Computed values

Within rev-vdW-DF2, the reaction IrCl2* → IrCl* + Cl* on Si-terminated IrSi(011) (axes b < a < c) (remark: this method puts whole depositions too far uphill) is found to have a surface reaction energy ΔE, each adsorbate in its own cell of -0.54 eV. cleavage of SiClN(CH3)2* into N(CH3)2* and SiCl* on MnP-type RhSi(011) terminated by Si (axis convention b < a < c) was studied in rev-vdW-DF2 (remark: not checked against measurements), where its surface reaction energy ΔE, each adsorbate in its own cell equals 0.61 eV.